Ga2AlAs3 (gallium aluminum arsenide) (P3m1), (0001) in-plane biaxial strain of +2.4% | PET-MAD-S 1.6 (machine-learned potential) | energy difference ΔE with respect to the unstrained lattice: 12.49 meV/atom | average in-plane stress (tensile positive): 3.484 GPa
hexagonal CsMgCl3 (P63/mmc), -4.5% biaxial strain in the (0001) plane | DFT (LDA) | lowest optical phonon frequency at Γ (imaginary shown as negative): 47.93 cm⁻¹
MoFePt2 (Pmmm) | DFT-PBEsol | cell length a: 2.705 Å | lattice constant b: 3.910 Å | c lattice constant: 5.339 Å | ρ: 15.94 g/cm³ | average nearest-neighbour interatomic distance: 2.654 Å
ilmenite SnCdO3 | HSE06@PBE | calculated energy band gap: 2.7 eV; vs expt.: band gap = 3.07 eV (ilmenite)
Mg2CdZn3Te6 (P3m1) | HSE06@PBE | calculated lowest direct band-gap energy E_dir: 1.848 eV
ScTaO4 (P21) | DFT-PBEsol | formation energy from the elements: -3.3 eV/atom
Co3Re2B3C2 (Imm2) | DFT-PBE | cell length a: 2.771 Å | lattice constant b: 14.78 Å | c lattice constant: 4.448 Å
LaNiLi (P-62m) | DFT (LDA) | near-Fermi-level density of states (DOS, window half-width ≈ 0.2 eV): 0.630 states/eV per atom